{"compound": "film of Co₂FeAl(110) on lanthanum hafnate (110)", "method": "r2SCAN+rVV10 with HSE06 band edges", "remark": "this method failed a lab check: a barrier's change between two metals on one substrate", "Schottky barrier to the conduction band [eV]": 2.61, "Schottky barrier to the valence band [eV]": 3.29}
{"compound": "yttrium(0001) contact to 1L-ZrS₃", "method": "r2SCAN+rVV10 with HSE06 band edges", "remark": "the sheet didn't stay whole; this method failed a lab check: a barrier's change between two contacts, against spectra", "Schottky barrier to the conduction band [eV]": 0.003, "Schottky barrier to the valence band [eV]": 2.02}
{"compound": "lanthanum monosulfide contact to diamond(001)", "method": "r2SCAN with HSE06 band edges", "remark": "this method failed its lab check", "Schottky barrier to the conduction band [eV]": 4.19, "Schottky barrier to the valence band [eV]": 1.11}
{"compound": "film of iron(100) on Ba₃In₂O₆(001)", "method": "r2SCAN+rVV10 with HSE06 band edges", "remark": "this method failed a lab check: a barrier's change between two metals on one substrate", "Schottky barrier to the conduction band [eV]": -0.37, "Schottky barrier to the valence band [eV]": 2.49}
{"compound": "MgB2 on Ge(001)", "method": "r2SCAN with HSE06 band edges", "remark": "this method failed its lab check", "Schottky barrier to the conduction band [eV]": 0.30, "Schottky barrier to the valence band [eV]": 0.36}
{"compound": "dinickel phosphide contact to gallium nitride (101̄0)", "method": "r2SCAN with HSE06 band edges", "remark": "this method failed its lab check", "Schottky barrier to the conduction band [eV]": 1.21, "Schottky barrier to the valence band [eV]": 1.94}
{"compound": "Hf₅Si₃ contact to silicon(111), with B segregated at the interface", "method": "r2SCAN with HSE06 band edges", "remark": "this method failed its lab check", "Schottky barrier to the conduction band [eV]": 0.44, "Schottky barrier to the valence band [eV]": 0.68}
{"compound": "Pnnm PtGe2(101) on F-43m YNiSb(100)", "method": "r2SCAN+rVV10 with HSE06 band edges", "remark": "this method failed a lab check: a barrier's change between two metals on one substrate", "Schottky barrier to the conduction band [eV]": 0.23, "Schottky barrier to the valence band [eV]": 0.17}
{"compound": "La₅Si₃ contact to cadmium selenide (0001̄)", "method": "r2SCAN with HSE06 band edges", "remark": "this method failed its lab check", "Schottky barrier to the conduction band [eV]": -0.72, "Schottky barrier to the valence band [eV]": 2.14}
{"compound": "film of gold(111) on bismuth tetratitanate (201)", "method": "r2SCAN+rVV10 with HSE06 band edges", "remark": "this method failed a lab check: a barrier's change between two metals on one substrate", "Schottky barrier to the conduction band [eV]": 0.55, "Schottky barrier to the valence band [eV]": 3.01}
{"compound": "ditantalum silicide contact to silicon(001), with In segregated at the interface", "method": "r2SCAN with HSE06 band edges", "remark": "this method failed its lab check", "Schottky barrier to the conduction band [eV]": 0.43, "Schottky barrier to the valence band [eV]": 0.69}
{"compound": "amorphous Hf0.8Be0.2O1.8 on Si", "method": "r2SCAN with hybrid band edges", "remark": "a learned potential made the glass; this method failed its lab check", "Ec(Hf₀.₈Be₀.₂O₁.₈) - Ec(Si) [eV]": 1.493, "Ev(Si) - Ev(Hf₀.₈Be₀.₂O₁.₈) [eV]": 3.652}